{"formula": "CaAgP", "sg": "P6̄2m", "xc": "HSE06 with spin–orbit coupling", "Seebeck coefficient at zero doping and 300 K with 1/τ(E) ∝ DOS(E) [μV K⁻¹]": -264, "Seebeck coefficient at zero doping and 600 K with 1/τ(E) ∝ DOS(E) [μV K⁻¹]": -154, "Seebeck coefficient at zero doping and 900 K with 1/τ(E) ∝ DOS(E) [μV K⁻¹]": -113}
{"formula": "RuMo2Se4", "sg": "P-1", "xc": "HSE06 with spin–orbit coupling", "Seebeck coefficient at zero doping and 600 K with 1/τ(E) ∝ DOS(E) [μV K⁻¹]": 390, "Seebeck coefficient at zero doping and 900 K with 1/τ(E) ∝ DOS(E) [μV K⁻¹]": 293}
{"formula": "CuSnSbSe₃", "sg": "P2₁/m", "xc": "HSE06 with spin–orbit coupling", "Seebeck coefficient at zero doping and 300 K with 1/τ(E) ∝ DOS(E) [μV K⁻¹]": -56, "Seebeck coefficient at zero doping and 600 K with 1/τ(E) ∝ DOS(E) [μV K⁻¹]": 150, "Seebeck coefficient at zero doping and 900 K with 1/τ(E) ∝ DOS(E) [μV K⁻¹]": 131}
{"formula": "hexagonal MoSi₂", "xc": "HSE06 with spin–orbit coupling", "Seebeck coefficient at zero doping and 300 K with 1/τ(E) ∝ DOS(E) [μV K⁻¹]": -132, "Seebeck coefficient at zero doping and 600 K with 1/τ(E) ∝ DOS(E) [μV K⁻¹]": -48, "Seebeck coefficient at zero doping and 900 K with 1/τ(E) ∝ DOS(E) [μV K⁻¹]": 13}
{"formula": "TeSe₂", "sg": "R3̄m", "xc": "HSE06 with spin–orbit coupling", "Seebeck coefficient at zero doping and 300 K with 1/τ(E) ∝ DOS(E) [μV K⁻¹]": -380, "Seebeck coefficient at zero doping and 600 K with 1/τ(E) ∝ DOS(E) [μV K⁻¹]": -173, "Seebeck coefficient at zero doping and 900 K with 1/τ(E) ∝ DOS(E) [μV K⁻¹]": -110}
{"formula": "AgSn₂TeS₃", "sg": "R3̄m", "xc": "HSE06 with spin–orbit coupling", "Seebeck coefficient at zero doping and 300 K with 1/τ(E) ∝ DOS(E) [μV K⁻¹]": -753, "Seebeck coefficient at zero doping and 600 K with 1/τ(E) ∝ DOS(E) [μV K⁻¹]": -350, "Seebeck coefficient at zero doping and 900 K with 1/τ(E) ∝ DOS(E) [μV K⁻¹]": -226}
{"formula": "Ag₆SeSF₂", "sg": "P1", "xc": "HSE06 with spin–orbit coupling", "Seebeck coefficient at zero doping and 900 K with 1/τ(E) ∝ DOS(E) [μV K⁻¹]": -667}
{"formula": "BiSF", "sg": "Pnma", "xc": "r²SCAN with spin–orbit coupling", "Seebeck coefficient at zero doping and 900 K with 1/τ(E) ∝ DOS(E) [μV K⁻¹]": -802}
{"formula": "ZrBr", "sg": "R3̄m", "xc": "r²SCAN with spin–orbit coupling", "remark": "The undoped crystal's own electrons and holes change the coefficient by 10 μV/K or more up to 10²⁰ per cm³ at 300 K, up to 10²⁰ at 600 K and up to 10²⁰ at 900 K, and the second set's often at heavier doping and lower temperature too. Those values, of which some even have their sign reversed, hang on the gap, and on giving electrons and holes the same relaxation time. r2SCAN usually makes a gap too narrow. HSE06 gives these bands a gap of 0.14 eV", "Seebeck coefficient at zero doping and 300 K with 1/τ(E) ∝ DOS(E) [μV K⁻¹]": 127, "Seebeck coefficient at zero doping and 600 K with 1/τ(E) ∝ DOS(E) [μV K⁻¹]": 100, "Seebeck coefficient at zero doping and 900 K with 1/τ(E) ∝ DOS(E) [μV K⁻¹]": 86}
{"formula": "Ag₂BeGeSe₄", "sg": "I4̄", "xc": "r²SCAN with spin–orbit coupling", "remark": "The undoped crystal's own electrons and holes change the coefficient by 10 μV/K or more up to 10¹⁸ per cm³ at 900 K, and the second set's often at heavier doping and lower temperature too. Those values hang on the gap, and on giving electrons and holes the same relaxation time. r2SCAN usually makes a gap too narrow. HSE06 gives these bands a gap of 1.63 eV", "Seebeck coefficient at zero doping and 600 K with 1/τ(E) ∝ DOS(E) [μV K⁻¹]": -894, "Seebeck coefficient at zero doping and 900 K with 1/τ(E) ∝ DOS(E) [μV K⁻¹]": -580}
{"formula": "skutterudite RhP₃", "xc": "r²SCAN with spin–orbit coupling", "remark": "The undoped crystal's own electrons and holes change the coefficient by 10 μV/K or more up to 10²⁰ per cm³ at 300 K, up to 10²⁰ at 600 K and up to 10²⁰ at 900 K, and the second set's often at heavier doping and lower temperature too. Those values, of which some even have their sign reversed, hang on the overlap, and on giving electrons and holes the same relaxation time. r2SCAN can close a real gap. HSE06 gives these bands no gap", "Seebeck coefficient at zero doping and 300 K with 1/τ(E) ∝ DOS(E) [μV K⁻¹]": 98, "Seebeck coefficient at zero doping and 600 K with 1/τ(E) ∝ DOS(E) [μV K⁻¹]": 61, "Seebeck coefficient at zero doping and 900 K with 1/τ(E) ∝ DOS(E) [μV K⁻¹]": 49}
{"formula": "Sr₃InP₃", "sg": "Pnma", "xc": "r²SCAN with spin–orbit coupling", "remark": "The undoped crystal's own electrons and holes change the coefficient by 10 μV/K or more up to 10¹⁸ per cm³ at 900 K, and the second set's often at heavier doping and lower temperature too. Those values hang on the gap, and on giving electrons and holes the same relaxation time. r2SCAN usually makes a gap too narrow. HSE06 gives these bands a gap of 1.42 eV", "Seebeck coefficient at zero doping and 600 K with 1/τ(E) ∝ DOS(E) [μV K⁻¹]": -664, "Seebeck coefficient at zero doping and 900 K with 1/τ(E) ∝ DOS(E) [μV K⁻¹]": -557}
{"formula": "marcasite-type RuSb₂", "xc": "HSE06 with spin–orbit coupling", "Seebeck coefficient at zero doping and 300 K with 1/τ(E) ∝ DOS(E) [μV K⁻¹]": 537, "Seebeck coefficient at zero doping and 600 K with 1/τ(E) ∝ DOS(E) [μV K⁻¹]": 227, "Seebeck coefficient at zero doping and 900 K with 1/τ(E) ∝ DOS(E) [μV K⁻¹]": 100}
{"formula": "InTe", "sg": "R3̄m", "xc": "HSE06 with spin–orbit coupling", "Seebeck coefficient at zero doping and 600 K with 1/τ(E) ∝ DOS(E) [μV K⁻¹]": 256, "Seebeck coefficient at zero doping and 900 K with 1/τ(E) ∝ DOS(E) [μV K⁻¹]": 135}
{"formula": "TlLuTe₂", "sg": "R3̄m", "xc": "r²SCAN with spin–orbit coupling", "remark": "The undoped crystal's own electrons and holes change the coefficient by 10 μV/K or more up to 10¹⁸ per cm³ at 900 K, and the second set's often at heavier doping and lower temperature too. Those values hang on the gap, and on giving electrons and holes the same relaxation time. r2SCAN usually makes a gap too narrow. HSE06 gives these bands a gap of 0.79 eV", "Seebeck coefficient at zero doping and 600 K with 1/τ(E) ∝ DOS(E) [μV K⁻¹]": 501, "Seebeck coefficient at zero doping and 900 K with 1/τ(E) ∝ DOS(E) [μV K⁻¹]": 330}
{"formula": "Zn2TeSe", "sg": "R3m", "xc": "HSE06 with spin–orbit coupling", "Seebeck coefficient at zero doping and 600 K with 1/τ(E) ∝ DOS(E) [μV K⁻¹]": -954, "Seebeck coefficient at zero doping and 900 K with 1/τ(E) ∝ DOS(E) [μV K⁻¹]": -672}
{"formula": "ReO3-type UO₃", "xc": "r²SCAN with spin–orbit coupling", "remark": "The undoped crystal's own electrons and holes change the coefficient by 10 μV/K or more up to 10¹⁸ per cm³ at 900 K, and the second set's often at heavier doping and lower temperature too. Those values hang on the gap, and on giving electrons and holes the same relaxation time. r2SCAN usually makes a gap too narrow. HSE06 gives these bands a gap of 2.39 eV", "Seebeck coefficient at zero doping and 600 K with 1/τ(E) ∝ DOS(E) [μV K⁻¹]": 870, "Seebeck coefficient at zero doping and 900 K with 1/τ(E) ∝ DOS(E) [μV K⁻¹]": 605}
{"formula": "gamma-MnP₄", "xc": "HSE06 with spin–orbit coupling", "Seebeck coefficient at zero doping and 900 K with 1/τ(E) ∝ DOS(E) [μV K⁻¹]": 553}
{"formula": "Y3CuGeSe7", "sg": "P63", "xc": "r²SCAN with spin–orbit coupling", "Seebeck coefficient at zero doping and 900 K with 1/τ(E) ∝ DOS(E) [μV K⁻¹]": -546}
{"formula": "Zr₃Pd₄Bi₂Sb₂", "sg": "I4̄2m", "xc": "HSE06 with spin–orbit coupling", "Seebeck coefficient at zero doping and 600 K with 1/τ(E) ∝ DOS(E) [μV K⁻¹]": -384, "Seebeck coefficient at zero doping and 900 K with 1/τ(E) ∝ DOS(E) [μV K⁻¹]": -250}
{"formula": "AgTaTeO₆", "sg": "P3̄1c", "xc": "r²SCAN with spin–orbit coupling", "remark": "The undoped crystal's own electrons and holes change the coefficient by 10 μV/K or more up to 10¹⁹ per cm³ at 900 K, and the second set's often at heavier doping and lower temperature too. Those values, of which some even have their sign reversed, hang on the gap, and on giving electrons and holes the same relaxation time. r2SCAN usually makes a gap too narrow. HSE06 gives these bands a gap of 2.26 eV", "Seebeck coefficient at zero doping and 600 K with 1/τ(E) ∝ DOS(E) [μV K⁻¹]": -914, "Seebeck coefficient at zero doping and 900 K with 1/τ(E) ∝ DOS(E) [μV K⁻¹]": -635}
{"formula": "ZrTe₅", "sg": "Cm", "xc": "HSE06 with spin–orbit coupling", "Seebeck coefficient at zero doping and 300 K with 1/τ(E) ∝ DOS(E) [μV K⁻¹]": -192, "Seebeck coefficient at zero doping and 600 K with 1/τ(E) ∝ DOS(E) [μV K⁻¹]": -19, "Seebeck coefficient at zero doping and 900 K with 1/τ(E) ∝ DOS(E) [μV K⁻¹]": 50}
{"formula": "La₄N₂Te₂S", "sg": "C2/m", "xc": "HSE06 with spin–orbit coupling", "Seebeck coefficient at zero doping and 600 K with 1/τ(E) ∝ DOS(E) [μV K⁻¹]": 370, "Seebeck coefficient at zero doping and 900 K with 1/τ(E) ∝ DOS(E) [μV K⁻¹]": 122}
{"formula": "SrZn2P2", "sg": "P-3m1", "xc": "HSE06 with spin–orbit coupling", "Seebeck coefficient at zero doping and 900 K with 1/τ(E) ∝ DOS(E) [μV K⁻¹]": 210}